* Ca4Mg5Sc (P4/mmm, no. 123): mBEEF (remark: doubtful: it includes the strain energy of another functional's geometry) enthalpy of formation 0.0 eV atom⁻¹
* IrRh2Co3Ni2 (C2/m): DFT-LDA (remark: doubtful: it includes the strain energy of another functional's geometry) enthalpy of formation 0.1 eV atom⁻¹
* TiTaMo3 (Fmm2, no. 42): r²SCAN+SOC (remark: doubtful: it includes the strain energy of another functional's geometry) enthalpy of formation -0.1 eV atom⁻¹
* Hg2Zn5S6Se (Cm, no. 8): DFT (r2SCAN) enthalpy of formation -0.7 eV atom⁻¹